Calculated properties

Q: What does HSE06 give for an added N atom (bonded to 2 O at 1.40 Å and 1 Hf at 2.05 Å; 0.8 Å into the amorphous In2O3 from the interface) at an O vacancy with added NH (charge +4; 1.3 Å into the amorphous In2O3 from the interface) in a stack of a-HfO2-coated a-In2O3 (remark: one small model of the interface; includes a wider rearrangement of the stack; atoms move off their sites; the passivant doesn't stay bonded at the defect)?
A: The intrinsic-atomic-orbital (IAO) charge of N (ground state) is -0.12 e.

Task: estimate the HSE06 result for an N atom (bonded to 4 Ga at 1.93 to 1.95 Å; 1.6 Å into the GaN from the interface at the Ga face (0001) of GaN) in a stack of Al2SiO5/GaN(0001) (remark: one small model of the interface).
Answer: intrinsic-atomic-orbital (IAO) charge of N (ground state) -0.87 e

Task: estimate the HSE06 result for an N atom (bonded to 2 Si at 1.64 to 1.68 Å with an angle of 130°; 0.2 Å into the amorphous Si3N4 from the interface) in a stack of Si3N4/Si(001) (remark: one small model of the interface).
Answer: intrinsic-atomic-orbital (IAO) charge of N (ground state) -1.14 e

Task: estimate the HSE06 result for an N atom (bonded to 1 H at 1.02 Å and 3 Al at 1.92 to 1.93 Å; 1.1 Å into the Al0.25Ga0.75N from the interface at the N face (000-1) of Al0.25Ga0.75N) in a stack of Al2O3/Al0.25Ga0.75N(0001) (remark: one small model of the interface; the glass has partly ordered).
Answer: intrinsic-atomic-orbital (IAO) charge of N (ground state) -0.98 e

Q: What does HSE06 give for an N atom (bonded to 3 Si at 1.71 to 1.83 Å; 6.3 Å from the defect's centre; 5.7 Å into the amorphous Si3N4 from the interface at the metal face (0001) of Al0.25Ga0.75N) at interstitial H (charge +1; 1.5 Å into the amorphous Si3N4 from the interface at the metal face (0001) of Al0.25Ga0.75N) in a stack of Si3N4 on the polar faces of Al0.25Ga0.75N (remark: one small model of the interface)?
A: The intrinsic-atomic-orbital (IAO) charge of N (ground state) is -1.08 e.

Task: estimate the HSE06 result for an N atom (bonded to 2 Si at 1.68 to 1.70 Å and 1 Hf at 2.13 Å; 0.5 Å into the amorphous SiO2 from the SiO2/HfO2 interface nearest the channel's lower face) in a stack of HfO2 on Si(001) with a nitrided SiO2 interfacial layer (remark: one small model of the interface).
Answer: intrinsic-atomic-orbital (IAO) charge of N (ground state) -1.10 e

Q: What does HSE06 give for an N atom (bonded to 2 Si at 1.69 Å with an angle of 131°; 4.8 Å from the defect's centre; 1.6 Å into the amorphous Si3N4 from the interface at the N face (000-1) of GaN) at an N vacancy (charge -1; 5.5 Å into the amorphous Si3N4 from the interface at the Ga face (0001) of GaN) in a stack of Si3N4 on polar GaN surfaces (remark: one small model of the interface; includes a wider rearrangement of the stack; atoms move off their sites; a bond of the stack has broken)?
A: The intrinsic-atomic-orbital (IAO) charge of N (ground state) is -1.19 e.

Q: What does HSE06 give for an added N atom (bonded to 2 H at 1.01 Å and 1 Si at 1.72 Å; 0.6 Å into the amorphous SiO2 from the interface) at a Si dangling bond (backed by three Si, a model of the Pb1 centre) with added NH2 (charge 0; 0.6 Å into the amorphous SiO2 from the interface) in a stack of SiO2 on Si(001) (remark: one small model of the interface)?
A: The intrinsic-atomic-orbital (IAO) charge of N (ground state) is -0.93 e.

Q: What does HSE06 give for an N atom (bonded to 1 H at 1.01 Å and 2 Si at 1.67 to 1.68 Å; 6.7 Å into the amorphous Si3N4 from the interface) in a stack of SiO2 film on Si3N4 (remark: one small model of the interface)?
A: The intrinsic-atomic-orbital (IAO) charge of N (ground state) is -1.05 e.

Task: estimate the HSE06 result for an N atom (bonded to 1 H at 1.01 Å and 3 Ga at 1.95 to 1.98 Å; 1.1 Å into the GaN from the interface at the N face (000-1) of GaN) in a stack of HfO2/GaN(0001) (remark: one small model of the interface).
Answer: intrinsic-atomic-orbital (IAO) charge of N (ground state) -0.82 e

Task: estimate the HSE06 result for an added N atom (bonded to 1 O at 1.24 Å and 2 Zn at 2.07 to 2.10 Å; 1.3 Å into the amorphous InGaZnO4 from the interface) at N on O's site with added H (charge +4; spin moment 2 μB; 2.6 Å into the amorphous InGaZnO4 from the interface) in a stack of model 2 of an amorphous SiO2 film on amorphous InGaZnO4 (remark: one small model of the interface; includes a wider rearrangement of the stack).
Answer: intrinsic-atomic-orbital (IAO) charge of N (ground state) -0.36 e

Task: estimate the HSE06 result for an N atom (bonded to 3 Si at 1.73 to 1.89 Å; 1.9 Å from the defect's centre; 0.9 Å into the 4H-SiC from the interface) at a Si dangling bond (backed by two C and one N) (charge -1; 0.4 Å into the 4H-SiC from the interface) in a stack of nitrided SiO2/4H-SiC(11-20) (remark: one small model of the interface).
Answer: intrinsic-atomic-orbital (IAO) charge of N (ground state) -1.06 e